Formula & System & Theory & Remark & Result \\
\hline
gaseous BCl(NH2)2 & name: diaminochloroborane & G0W0@ωB97X-D3(BJ)//ωB97X-D3(BJ) & - & binding energy of occupied level 1 (counted from the highest, with levels of like energy grouped) 10.0 eV; binding energy of occupied level 2 (counted from the highest, with levels of like energy grouped) 11.0 eV; binding energy of occupied level 3 (counted from the highest, with levels of like energy grouped) 11.5 eV; binding energy of occupied level 4 (counted from the highest, with levels of like energy grouped) 12.9 eV; binding energy of occupied level 5 (counted from the highest, with levels of like energy grouped) 13.6 eV; binding energy of occupied level 6 (counted from the highest, with levels of like energy grouped) 15.6 eV \\
gaseous MgH(OEt) & name: ethoxohydridomagnesium & G0W0@ωB97X-D3(BJ)//ωB97X-D3(BJ) & - & binding energy of occupied level 1 (counted from the highest, with levels of like energy grouped) 9.8 eV \\
gaseous Al(OH)(Me-amd)2 & name: bis(N,N'-dimethylacetamidinato)(hydroxo)aluminium & G0W0@ωB97X-D3(BJ)//ωB97X-D3(BJ) & - & binding energy of occupied level 1 (counted from the highest, with levels of like energy grouped) 7.8 eV \\
gaseous Ga(O)H & name: hydridooxogallium & G0W0@ωB97X-D3(BJ)//ωB97X-D3(BJ) & - & binding energy of occupied level 1 (counted from the highest, with levels of like energy grouped) 10.2 eV \\
gaseous MoCl2(NMe2) & name: dichloro(dimethylamido)molybdenum & G0W0@ωB97X-D3(BJ)//ωB97X-D3(BJ) & not checked against measurements & binding energy of occupied level 1 (counted from the highest, with levels of like energy grouped) 8.3 eV; binding energy of occupied level 2 (counted from the highest, with levels of like energy grouped) 8.8 eV; binding energy of occupied level 3 (counted from the highest, with levels of like energy grouped) 8.9 eV; binding energy of occupied level 4 (counted from the highest, with levels of like energy grouped) 9.8 eV; binding energy of occupied level 5 (counted from the highest, with levels of like energy grouped) 11.3 eV; binding energy of occupied level 6 (counted from the highest, with levels of like energy grouped) 11.5 eV \\
gaseous Al(allyl)3 & name: tris(allyl)aluminium & G0W0@ωB97X-D3(BJ)//ωB97X-D3(BJ) & - & binding energy of occupied level 1 (counted from the highest, with levels of like energy grouped) 8.5 eV \\
gaseous HfF3 & name: hafnium trifluoride & G0W0@ωB97X-D3(BJ)//ωB97X-D3(BJ) & not checked against measurements & binding energy of occupied level 1 (counted from the highest, with levels of like energy grouped) 8.2 eV; binding energy of occupied level 2 (counted from the highest, with levels of like energy grouped) 15.1 eV; binding energy of occupied level 3 (counted from the highest, with levels of like energy grouped) 15.5 eV; binding energy of occupied level 4 (counted from the highest, with levels of like energy grouped) 16.3 eV; binding energy of occupied level 5 (counted from the highest, with levels of like energy grouped) 35.5 eV; binding energy of occupied level 6 (counted from the highest, with levels of like energy grouped) 36.3 eV \\
gaseous SnMe2F & name: fluorodimethyltin & G0W0@ωB97X-D3(BJ)//ωB97X-D3(BJ) & not checked against measurements & binding energy of occupied level 1 (counted from the highest, with levels of like energy grouped) 8.3 eV; binding energy of occupied level 2 (counted from the highest, with levels of like energy grouped) 10.3 eV; binding energy of occupied level 3 (counted from the highest, with levels of like energy grouped) 10.8 eV; binding energy of occupied level 4 (counted from the highest, with levels of like energy grouped) 12.6 eV; binding energy of occupied level 5 (counted from the highest, with levels of like energy grouped) 13.0 eV; binding energy of occupied level 6 (counted from the highest, with levels of like energy grouped) 13.3 eV \\
gaseous Te(OH)(OtBu) & name: (tert-butoxo)(hydroxo)tellurium & G0W0@ωB97X-D3(BJ)//ωB97X-D3(BJ) & - & binding energy of occupied level 1 (counted from the highest, with levels of like energy grouped) 8.0 eV \\
gaseous Al(allyl)Me2 & name: (allyl)dimethylaluminium & G0W0@ωB97X-D3(BJ)//ωB97X-D3(BJ) & - & binding energy of occupied level 1 (counted from the highest, with levels of like energy grouped) 8.8 eV \\
gaseous Fe(CO)(NO)2 & name: carbonyldinitrosyliron & G0W0@ωB97X-D3(BJ)//ωB97X-D3(BJ) & not checked against measurements; spin-contaminated & binding energy of occupied level 1 (counted from the highest, with levels of like energy grouped) 8.2 eV; binding energy of occupied level 2 (counted from the highest, with levels of like energy grouped) 8.6 eV; binding energy of occupied level 3 (counted from the highest, with levels of like energy grouped) 8.7 eV; binding energy of occupied level 4 (counted from the highest, with levels of like energy grouped) 9.0 eV; binding energy of occupied level 5 (counted from the highest, with levels of like energy grouped) 9.4 eV; binding energy of occupied level 6 (counted from the highest, with levels of like energy grouped) 9.7 eV \\
gaseous FeF3 & name: iron trifluoride & G0W0@ωB97X-D3(BJ)//ωB97X-D3(BJ) & not checked against measurements & binding energy of occupied level 1 (counted from the highest, with levels of like energy grouped) 13.6 eV; binding energy of occupied level 2 (counted from the highest, with levels of like energy grouped) 14.5 eV; binding energy of occupied level 3 (counted from the highest, with levels of like energy grouped) 14.8 eV; binding energy of occupied level 4 (counted from the highest, with levels of like energy grouped) 15.1 eV; binding energy of occupied level 5 (counted from the highest, with levels of like energy grouped) 15.3 eV; binding energy of occupied level 6 (counted from the highest, with levels of like energy grouped) 16.0 eV \\
gaseous H2CS & name: thioformaldehyde & G0W0@ωB97X-D3(BJ)//ωB97X-D3(BJ) & - & binding energy of occupied level 1 (counted from the highest, with levels of like energy grouped) 9.4 eV; binding energy of occupied level 2 (counted from the highest, with levels of like energy grouped) 11.8 eV; binding energy of occupied level 3 (counted from the highest, with levels of like energy grouped) 14.1 eV; binding energy of occupied level 4 (counted from the highest, with levels of like energy grouped) 16.2 eV; binding energy of occupied level 5 (counted from the highest, with levels of like energy grouped) 19.9 eV \\
gaseous BMe(NMe2) & name: (dimethylamido)(methyl)boron & G0W0@ωB97X-D3(BJ)//ωB97X-D3(BJ) & not checked against measurements & binding energy of occupied level 1 (counted from the highest, with levels of like energy grouped) 7.2 eV; binding energy of occupied level 2 (counted from the highest, with levels of like energy grouped) 9.7 eV; binding energy of occupied level 3 (counted from the highest, with levels of like energy grouped) 12.3 eV; binding energy of occupied level 4 (counted from the highest, with levels of like energy grouped) 12.6 eV; binding energy of occupied level 5 (counted from the highest, with levels of like energy grouped) 13.4 eV; binding energy of occupied level 6 (counted from the highest, with levels of like energy grouped) 13.8 eV \\
gaseous c-C4HF7 & name: heptafluorocyclobutane & G0W0@ωB97X-D3(BJ)//ωB97X-D3(BJ) & - & binding energy of occupied level 1 (counted from the highest, with levels of like energy grouped) 12.4 eV; binding energy of occupied level 2 (counted from the highest, with levels of like energy grouped) 13.5 eV; binding energy of occupied level 3 (counted from the highest, with levels of like energy grouped) 14.2 eV; binding energy of occupied level 4 (counted from the highest, with levels of like energy grouped) 15.9 eV; binding energy of occupied level 5 (counted from the highest, with levels of like energy grouped) 16.4 eV; binding energy of occupied level 6 (counted from the highest, with levels of like energy grouped) 16.9 eV \\
gaseous SiHF2I & name: difluoroiodosilane & G0W0@ωB97X-D3(BJ)//ωB97X-D3(BJ) & - & binding energy of occupied level 1 (counted from the highest, with levels of like energy grouped) 10.7 eV; binding energy of occupied level 2 (counted from the highest, with levels of like energy grouped) 12.5 eV; binding energy of occupied level 3 (counted from the highest, with levels of like energy grouped) 15.0 eV; binding energy of occupied level 4 (counted from the highest, with levels of like energy grouped) 15.9 eV; binding energy of occupied level 5 (counted from the highest, with levels of like energy grouped) 16.3 eV; binding energy of occupied level 6 (counted from the highest, with levels of like energy grouped) 17.1 eV \\
gaseous Mo(NtBu)Me2 & name: (tert-butylimido)dimethylmolybdenum & G0W0@ωB97X-D3(BJ)//ωB97X-D3(BJ) & not checked against measurements & binding energy of occupied level 1 (counted from the highest, with levels of like energy grouped) 7.8 eV; binding energy of occupied level 2 (counted from the highest, with levels of like energy grouped) 7.9 eV; binding energy of occupied level 3 (counted from the highest, with levels of like energy grouped) 8.6 eV; binding energy of occupied level 4 (counted from the highest, with levels of like energy grouped) 10.0 eV; binding energy of occupied level 5 (counted from the highest, with levels of like energy grouped) 10.1 eV; binding energy of occupied level 6 (counted from the highest, with levels of like energy grouped) 10.3 eV \\
gaseous PH2(OH) & name: hydroxyphosphine & G0W0@ωB97X-D3(BJ)//ωB97X-D3(BJ) & - & binding energy of occupied level 1 (counted from the highest, with levels of like energy grouped) 10.1 eV; binding energy of occupied level 2 (counted from the highest, with levels of like energy grouped) 11.9 eV; binding energy of occupied level 3 (counted from the highest, with levels of like energy grouped) 14.8 eV; binding energy of occupied level 4 (counted from the highest, with levels of like energy grouped) 14.8 eV; binding energy of occupied level 5 (counted from the highest, with levels of like energy grouped) 16.9 eV \\
gaseous TiMeF & name: fluoro(methyl)titanium & G0W0@ωB97X-D3(BJ)//ωB97X-D3(BJ) & not checked against measurements & binding energy of occupied level 1 (counted from the highest, with levels of like energy grouped) 7.4 eV; binding energy of occupied level 2 (counted from the highest, with levels of like energy grouped) 8.4 eV; binding energy of occupied level 3 (counted from the highest, with levels of like energy grouped) 9.6 eV; binding energy of occupied level 4 (counted from the highest, with levels of like energy grouped) 9.7 eV; binding energy of occupied level 5 (counted from the highest, with levels of like energy grouped) 13.6 eV; binding energy of occupied level 6 (counted from the highest, with levels of like energy grouped) 13.6 eV \\
gaseous HNO3 & name: nitric acid & G0W0@ωB97X-D3(BJ)//ωB97X-D3(BJ) & - & binding energy of occupied level 1 (counted from the highest, with levels of like energy grouped) 12.6 eV; binding energy of occupied level 2 (counted from the highest, with levels of like energy grouped) 12.9 eV; binding energy of occupied level 3 (counted from the highest, with levels of like energy grouped) 13.4 eV; binding energy of occupied level 4 (counted from the highest, with levels of like energy grouped) 14.0 eV; binding energy of occupied level 5 (counted from the highest, with levels of like energy grouped) 17.2 eV; binding energy of occupied level 6 (counted from the highest, with levels of like energy grouped) 19.1 eV \\
gaseous MoCl(CO) & name: carbonylchloromolybdenum & G0W0@ωB97X-D3(BJ)//ωB97X-D3(BJ) & not checked against measurements & binding energy of occupied level 1 (counted from the highest, with levels of like energy grouped) 8.6 eV; binding energy of occupied level 2 (counted from the highest, with levels of like energy grouped) 8.9 eV; binding energy of occupied level 3 (counted from the highest, with levels of like energy grouped) 9.4 eV; binding energy of occupied level 4 (counted from the highest, with levels of like energy grouped) 11.0 eV; binding energy of occupied level 5 (counted from the highest, with levels of like energy grouped) 11.6 eV; binding energy of occupied level 6 (counted from the highest, with levels of like energy grouped) 12.0 eV \\
gaseous InH(OH)2 & name: hydridodihydroxoindium & G0W0@ωB97X-D3(BJ)//ωB97X-D3(BJ) & - & binding energy of occupied level 1 (counted from the highest, with levels of like energy grouped) 11.0 eV \\
gaseous GaMe2(tBu) & name: (tert-butyl)dimethylgallium & G0W0@ωB97X-D3(BJ)//ωB97X-D3(BJ) & - & binding energy of occupied level 1 (counted from the highest, with levels of like energy grouped) 8.7 eV \\
gaseous Si(CH2SiMe3)Cl3 & name: trichloro(trimethylsilylmethyl)silane & G0W0@ωB97X-D3(BJ)//ωB97X-D3(BJ) & - & binding energy of occupied level 1 (counted from the highest, with levels of like energy grouped) 10.9 eV; binding energy of occupied level 2 (counted from the highest, with levels of like energy grouped) 11.1 eV; binding energy of occupied level 3 (counted from the highest, with levels of like energy grouped) 11.6 eV; binding energy of occupied level 4 (counted from the highest, with levels of like energy grouped) 11.9 eV; binding energy of occupied level 5 (counted from the highest, with levels of like energy grouped) 12.2 eV; binding energy of occupied level 6 (counted from the highest, with levels of like energy grouped) 12.7 eV \\